DFT results

## F adatom defect in free-standing monolayer InSe
r2SCAN+rVV10 results
remark: the same atoms are lower as another defect; such values missed their lab check
transition level above valence band (+1/0): 1.13 eV
transition level below conduction band (+1/0): 0.95 eV
transition level relative to the vacuum level (+1/0): -5.14 eV
transition level above valence band (0/-1): 1.12 eV
transition level below conduction band (0/-1): 0.95 eV
transition level relative to the vacuum level (0/-1): -5.15 eV

## O-site N dopant in a-InGaZnO4, threefold O site in the pristine host, with Ga at 1.81 Å, Zn at 2.00 Å and In at 2.10 Å
HSE06 (relaxed in HSE06) results
remark: a learned potential made the glass; not checked against measurements, and a related check on crystals missed; one site in one model
reaction energy of filling the O vacancy (negative if favourable) (from ½N2, charge 0 when empty and -1 when filled, Fermi level at the conduction band minimum): 0.68 eV
reaction energy of filling the O vacancy (negative if favourable) (from ½N2, charge +2 when empty and -1 when filled, Fermi level at the conduction band minimum): 0.58 eV

## reaction Ru(tmm)(CO)2* → Ru(tmm)(CO)* + CO* on Ru(10-15), tmm: trimethylenemethane
harmonic transition-state theory on optB88-vdW//rev-vdW-DF2 results
remark: the same calculation in rev-vdW-DF2 missed its lab check on barriers
log10 of the forward rate constant in s⁻¹ (200 °C): 12.0
log10 of the forward rate constant in s⁻¹ (300 °C): 12.3
log10 of the forward rate constant in s⁻¹ (400 °C): 12.5
log10 of the backward rate constant in s⁻¹ (300 °C, per site at unit coverages): 9.8

## interstitial H in amorphous Ga-Zn oxide (Ga:Zn = 5:1), mean over sites
HISS results
remark: a learned potential made the glass; not checked against measurements
lowest single-hop barrier (charge +1, the proton moves to another O): 0.76 eV
lowest single-hop barrier (charge -1, H moves among the metals): 0.84 eV
lowest single-hop barrier (charge -1, from H on metal to a hydroxyl): 1.49 eV

## initially pristine α-Al2O3(0001) with HBr adsorbed at 5.1 nm⁻², 1.37 nm² supercell
r2SCAN+rVV10 results
mean Bader charge before the modification (surface Al bonded to 1 Br of the added atoms): 2.55 e
mean Bader charge after the modification (surface Al bonded to 1 Br of the added atoms): 2.54 e
mean length of the intact back bonds to O before the modification (surface Al bonded to 1 Br of the added atoms): 1.687 Å
mean length of the intact back bonds to O after the modification (surface Al bonded to 1 Br of the added atoms): 1.785 Å

## the gas-phase reaction Al(iPr-amd)(C2H5)2 → Al(CH3CH(CH3)NC(CH2)NCH(CH3)CH3)(C2H5) + C2H6, iPr-amd: N,N'-diisopropylacetamidinate
r2SCAN-D4//PBE0-D3(BJ) results
remark: the same calculation in ωB97M-V missed its lab check on main-group barriers
activation enthalpy at 298 K (one step): 234.6 kJ/mol

## ScF3(100) at its fivefold site, reaction Sc* + CO(g) → Sc(CO)* at a top Sc atom (originally bonded to 5 F), 1.62 nm² cell
RPBE//r2SCAN+rVV10 results
remark: not checked against measurements
reaction energy of the ligand's uptake: -0.30 eV

## [CH3][N]1[Si]2[N]([CH3])[C]12[CH3] adsorbed on Ir(111)
r2SCAN+rVV10//rev-vdW-DF2 results
remark: the same calculation in rev-vdW-DF2 missed its lab check
formation energy (against CH4(g), NH3(g), SiH4(g) and H2(g)): 1.34 eV

## amorphous indium-gallium oxide (1:1 In:Ga), O atom (bonded to 2 In and 1 Ga at 1.83 to 2.15 Å), pristine, quenched model 3
r2SCAN with semicore states results
remark: such values missed their lab check; a learned potential made the glass
quadrupole coupling C_Q of ¹⁷O: 4.71 MHz

## aqueous [Mo(H2PO4)(H2O)5]²⁺ ion, octahedral, quartet, ligand bound by 1 phosphoryl O, protonated at phosphoryl O ×2; ligand, in any protonation state: phosphate
ωB97M-V/SMD//B3LYP-D4 with no outer waters results
HOMO energy: -9.224 eV
LUMO energy (may be a diffuse state): 0.320 eV
continuum solvation energy: -988.3 kJ/mol
dipole moment (about the center of mass): 20.69 D

## the gas-phase ion-pair formation e⁻ + 1-C4H8 → CH2CHCH2CH2⁺ (rearranged) + H⁻ + e⁻, parent molecule: 1-butene
ωB97M-V//ωB97X-D3(BJ) results
remark: not checked against measurements
thermochemical threshold energy at 0 K: 10.10 eV

## AlMe2Cl adsorbed on β-Si3N4(10-10) with 4.5 NH2 and 4.5 NH per nm², molecular adsorbate, areal density 0.76 nm⁻²
r2SCAN+rVV10 results
remark: not checked against measurements
adsorption energy (against half a free [AlMe2Cl]2 molecule): -1.25 eV

## bare Cu(111), HfCl4 adsorbed on a full inhibitor layer of benzotriazole (bound by benzotriazole → C6H4N3* + ½ H2; 4.7 per nm²), 1.48 nm² cell
rev-vdW-DF2//r2SCAN+rVV10 results
remark: not checked against measurements
molecular adsorption energy (negative if bound): -0.28 eV

## β-ZrF4(100), reaction Zr* + 4 F* + CH3CN(g) → Zr vacancy + ZrF4(CH3CN)(g) at a top Zr atom (originally bonded to 6 F), 1.54 nm² cell
rev-vdW-DF2//r2SCAN+rVV10 results
remark: not checked against measurements
overall reaction energy per atom removed: 1.86 eV

## Ta–N bond cleavage in TaO(OH)2-NHTaO(OH)2 (a cluster model of the oxidized tantalum nitride surface) by F⁻ in aqueous solution, 3 extra explicit H2O, [etchant] = 1 M, incoming ligand coordinates to the metal first
r2SCAN-D4/SMD//B3LYP-D4 results
remark: this method missed its lab check; the metal has fewer neighbors than in many solids, so may react far more easily than its film; the metal may hold too few waters; ωB97M-V's barriers on metals are below measured ones; forms with a further bridge, which can be much lower, were left out
Gibbs energy barrier at 25 °C (largest rise from the reactants or any minimum reached first): 44.5 kJ/mol
log10 of the Eyring rate per bond in s⁻¹ (25 °C, 1 mol/L of etchant): 5.0

## an isolated pair of neutral B atoms, lowest electronic state found, head-on collision, by centre-of-mass energy
scalar-relativistic Hartree-Fock results
remark: not checked against measurements
distance of closest approach (at 1 eV): 1.155 Å
distance of closest approach (at 3 eV): 1.098 Å
distance of closest approach (at 10 eV): 0.970 Å
distance of closest approach (at 30 eV): 0.747 Å
distance of closest approach (at 100 eV): 0.4712 Å
distance of closest approach (at 300 eV): 0.3003 Å

## TiSi2 (Fddd), (101) surface, axes: 4.8 × 8.3 × 8.5 Å
rev-vdW-DF2 results
remark: not checked against measurements
work function: 4.4 eV
measured: TiSi2 (Fddd): work function 4 eV (approximate mid-value of reported values)

## an adlayer of NH3 on Al-terminated γ-TiAl(110), 1.37 nm² cell
rev-vdW-DF2 results
remark: the program warned about an electronic state
work function (6.6 per nm²): 2.15 eV
mean Bader charge per adsorbate (6.6 per nm²): -0.20 e

## Σ9 (114)[1-10] symmetric tilt grain boundary in bcc Mo, 0 K tensile test along the boundary normal without Poisson contraction, 36-site bicrystal, smallest width 4.5 Å, boundary separation 14 Å, cutoff energy 520 eV, strain referenced to the pristine bicrystal length, tensile positive
RPBE results
remark: not fully relaxed
normal stress (at 13.5% strain): 16.4 GPa
normal stress (at 15% strain): 15.5 GPa

## CoSi2 (Fm-3m), free-standing 3.07 nm thick (111) film, 30 atomic layers, both faces Si-terminated and cut 0.77 Å above the next Co layer, with 8.2 H atoms/nm² adsorbed in an ordered layer on the top face, 300 K, current along [10-1], by projection on atomic spheres
r²SCAN results
share of the ballistic conductance (layer 18 from the top, Si): 1.0 %
share of the ballistic conductance (layer 19 from the top, Si): 1.1 %
share of the ballistic conductance (layer 20 from the top, Co): 8.2 %
share of the ballistic conductance (layer 21 from the top, Si): 1.1 %
share of the ballistic conductance (layer 22 from the top, Si): 1.0 %
share of the ballistic conductance (layer 23 from the top, Co): 8.5 %

## bixbyite In2O3 (No. 206), Al at the In position, on In bonded to 6 O at 2.18 Å on average, magnetization 1 μB per cell at charge +1 and 0 μB per cell at charge 0, not the lowest-energy form at charge +1
HISS + one-dimensional multiphonon theory with HSE06 coupling results
remark: other routes probably dominate; such values missed their lab check badly, and real capture can be far faster
direct multiphonon capture cross-section at 300 K (electron capture at charge +1): 6.3e-19 cm²

## unpassivated a-HfO2 slab without adsorbates, reaction [C4H9S]* + MoCl5 → Cl* + [C4H9S]MoCl4 at a full inhibitor layer of butanethiol (bound by BuSH → C4H9S* + H*; 0.8 per nm²), surface cell area 1.19 nm²
rev-vdW-DF2//r2SCAN+rVV10 results
remark: not checked against measurements; one patch of a glass that a learned potential made
transition-state energy (relative to the separated reactants): -1.18 eV
activation barrier (from the adsorbed state): 1.12 eV
reaction energy (from the separated reactants to the adsorbed products): -1.88 eV
reaction energy (from the separated reactants to the separated products): -0.87 eV

## gas-phase dissociation [AlMe2Cl]2 → AlMe2Cl + AlMe2Cl
r2SCAN-D4//ωB97X-D3(BJ) results
remark: not checked against measurements
bond dissociation energy at 0 K: 1.33 eV

## HfCl4 on α-cristobalite SiO2(101) with 4.9 Si-H/nm², molecular adsorbate, areal density 0.61 nm⁻²
RPA@PBEsol//r2SCAN+rVV10 results
remark: not checked against measurements
adsorption energy (negative if bound): -0.29 eV